HSE06 run on SrY2S4 [P2/m] finished: heat of formation = -2.33 eV atom⁻¹